At the r2SCAN+rVV10 level, CaNPb in P4/nmm, tetragonal shows an energy above competing phases of 29 meV/atom and a states at Fermi level of 0.29 per eV per atom.
At the r2SCAN meta-GGA level, ZnGeI4 in Cmcm shows a calculated band gap of 1.99 eV.
At the r2SCAN meta-GGA level, the (001) surface of Li8TaO6 in P-1 (remark: on (001), next to Li) shows a barrier to splitting gaseous CH4 in r2SCAN of 1.24 eV, an energy of CH4's fragments side by side in r2SCAN of -0.98 eV and a transition-state energy for splitting CH4 in r2SCAN of 1.24 eV.
According to r2SCAN meta-GGA, LiMg3N4SrY in C2/m, monoclinic has a shear modulus of 89 GPa and a Young's modulus of 213 GPa.
At the r2SCAN meta-GGA level, CaF2NNaSr in P3m1, trigonal shows a shear modulus of 36 GPa and a Young's modulus of 90 GPa.
At the r2SCAN meta-GGA level, Co3GaTa2 in P63/mmc, hexagonal shows a net moment of 1.04 μB/atom.
At the r2SCAN meta-GGA level, Al4MoRe7 in P2/m, monoclinic shows a density of 14.54 g/cm³, an energy above competing phases of 14 meV/atom, a cohesive energy of 6.36 eV/atom and a states at Fermi level of 0.43 per eV per atom.
According to DD-r2SCANH with spin-orbit coupling, Os4ZnAl6Si in C2 has a calculated band gap of 0.75 eV.
At the r2SCAN+D4 level, 1T-niobium disulfide shows an energy of formation of -1.19 eV/atom. In the lab, NbS2 (phase not stated) shows a formation enthalpy of -356 kJ/mol (298.15 K).
According to r2SCAN meta-GGA, CInZr3 in Pm-3m, cubic has a shear modulus of 80.3 GPa and a Young's modulus of 202 GPa.
At the r2SCAN+rVV10 level, Be2PoTe in P3m1, trigonal shows a volume of 23.7 Å³/atom.
According to r2SCAN meta-GGA, Hf2SiN4 in Fd-3m has a net moment of 0.00 μB/atom.
According to r2SCAN+U, CaNiO2 in R-3m, rhombohedral has an energy of formation of -2.21 eV/atom.
At the r2SCAN meta-GGA level, KCo2Al9 in P6/mmm shows a net moment of 0.00 μB/atom.
According to r2SCAN meta-GGA, the (01-12) facet of Al3CoO6 in R3, rhombohedral (ISPIN = 1) has a surface energy of 1.92 J/m2.
At the r2SCAN meta-GGA level, rutile HfO2 in P42/mnm shows a density of 9.30 g/cm³ and a cohesive energy of 7.81 eV/atom. Experimentally, HfO2 (phase not stated) has a cohesive energy of 7.98 eV per atom (atomization enthalpy at 298 K, from measured heats, thermochemical cycle). Experimentally, HfO2 (tetragonal, P42/nmc) has a density of 10.01 g/cm³ (high-temperature phase).
According to r2SCAN meta-GGA, TiV2ReHg2 in P4/nmm has a density of 11.71 g/cm³, an energy above competing phases of 94 meV/atom, a cohesive energy of 3.89 eV/atom and a states at Fermi level of 0.69 per eV per atom.
According to r2SCAN meta-GGA, Sc5Ge3 in P63/mcm has a mean energy of a set of vacancies of 1.89 eV.
At the r2SCAN meta-GGA level, Hf3As3Te in I-43m shows a shear modulus of 57 GPa and a Young's modulus of 139 GPa.
According to r2SCAN+rVV10, eta-AuSn4 in Ccce has a net moment of 0.00 μB/atom.
According to r2SCAN meta-GGA, the (1 1 -1) facet of BaCo2F12Fe2Pb in Cc, monoclinic (remark: may be polar) has a surface energy of 0.53 J/m2.
At the r2SCAN meta-GGA level, a neutral Ga vacancy in Li4GaAl3O8 in R-3m shows a change of the net moment by a vacancy of 3 μB.
At the r2SCAN meta-GGA level, O9Pr2Ti3 in C2, monoclinic shows a bulk modulus of 198 GPa.
At the r2SCAN meta-GGA level, the (0 1 0) facet of CCl14Ti6 in Cmce, orthorhombic shows an adsorption energy of whole H2 in r2SCAN of -0.17 eV.